Calculated properties

Within r²SCAN+rVV10 with HSE06 band edges + a hydrogenic model with r²SCAN's band mass, the Te_Sb defect in Al4Sb3As [P-43m] (ordered alloy, under the most favorable growth conditions for the defect, Δμ_Te = -0.88 eV and Δμ_Sb = -0.48 eV relative to the elemental phases) (remark: not checked against measurements) is found to have a defect formation energy at the valence band maximum (q = 0) of 0.81 eV.

Within r²SCAN with HSE06 band edges, Cd on B's site in cubic BAs [F-43m] (in the growth that favours it most, with chemical potentials relative to the elements of -0.44 eV for Cd and -0.24 eV for B) (remark: not converged with the cell's size; not checked against measurements) is found to have a defect formation energy at the valence band maximum (q = 0) of 4.08 eV, a defect formation energy at the valence band maximum (q = -1) of 4.72 eV and a formation energy with the Fermi level at midgap of 3.81 eV.